First-principles data

LAK on r2SCAN geometries run on InGaZnO4 (amorphous, low density, 5.53 g/cm³), O atom (neighbours Ga at 1.84 Å (which has 4 O), Ga at 1.86 Å (3 O), In at 2.30 Å (6 O); 2.48 Å from the defect) at an O vacancy (charge +1; the missing O was bonded to 2 Ga and 3 Zn; nearest metals Ga at 1.6 Å, Zn at 2.3 Å, Zn at 2.4 Å, Ga at 2.4 Å and Zn at 2.4 Å) (remark: a learned potential made the glass; this form is never the stable one in HSE06) finished: atomic s spin population ρs in the PAW sphere = 0.007 electrons, on-site p spin magnetisation within the PAW radius = 0.062 electrons
r2SCAN run on amorphous oxide of In and Zn in the atomic ratio 1:1, In atom (neighbours O at 2.08, 2.12, 2.15, 2.20 and 2.23 Å; H at 2.22 Å; nearest metal Zn at 2.93 Å; 2.22 Å from the defect) at interstitial H (charge 0; as H on metal; nearest metals Zn at 1.7 Å, In at 2.2 Å, Zn at 2.3 Å, In at 2.6 Å and Zn at 2.9 Å) (remark: a learned potential made the glass; the structure isn't a minimum in HSE06; this form is never the stable one in HSE06) finished: atomic s spin population ρs in the PAW sphere = -0.006 electrons, on-site p spin magnetisation within the PAW radius = -0.001 electrons, d spin density integrated over the atom's PAW sphere = 0.009 electrons